PdPtGe4 in Pnc2 | r²SCAN | average QTAIM charge of Pd -0.49 e | average QTAIM charge of Pt -0.87 e | average QTAIM charge of Ge 0.34 e